[DFT (PBE)] Li2SrGeS4 in No. 121, +1.6% biaxial strain in the (001) plane, other dimensions held: effective mass of electrons = 0.44 m0
[DFT-LDA] alpha-GaPO4 in No. 152, -2.4% biaxial strain in the (0001) plane: effective mass of electrons = 0.53 m0
[vdW-DF] Ga4Se3S in No. 156, +5.4% shear strain between [11-20] and [0001]: effective mass of electrons = 0.14 m0
[DFT (r2SCAN)] In2Al2AsSb3 in Pmm2, +1.6% biaxial strain in the (100) plane (remark: doubtful): effective mass of electrons = 0.05 m0
[DFT (r2SCAN)] K2SeBr6 in No. 225: effective mass of electrons = 0.36 m0
[DFT (PBE)] Sc2InAlN4 in P2/m, +1.5% uniaxial strain along [001]: effective mass of electrons = 0.52 m0
[GLLB-SC] SiO2 in No. 40, -2% biaxial strain in the (100) plane: effective mass of electrons = 0.59 m0 [measured: SiO2 (amorphous): electron mass 0.5 m_e (film, tunnelling effective mass, thermally grown thin oxide, Fowler-Nordheim tunnelling)]
[rev-vdW-DF2] Na2BaMgPNO8 in No. 143, +2.4% uniaxial strain along [11-20]: effective mass of electrons = 0.57 m0
[DFT (PBEsol)] CsNaH2 in No. 166: effective mass of electrons = 0.49 m0
[DFT (r2SCAN)] HfTi3O8 in No. 111: effective mass of electrons = 2.23 m0
[DFT (PBEsol)] LiBiTiSnO6 in R3, +0.75% uniaxial strain along [11-20]: effective mass of electrons = 3.18 m0
[DFT (PBE)] BaSrTi2O6 in No. 160: effective mass of electrons = 1.17 m0
[DFT (PBEsol)] TaVO5 in No. 11 (remark: doubtful): effective mass of electrons = 2.97 m0
[DFT (PBEsol)] Na5InS4 in P21/m, -0.75% biaxial strain in the (010) plane: effective mass of electrons = 0.27 m0
[rev-vdW-DF2] HfTiO4 in No. 113, -0.5% uniaxial strain along [100] (remark: doubtful): effective mass of electrons = 4.12 m0
[optB86b-vdW] Ge3Si7 in No. 44: effective mass of electrons = 0.25 m0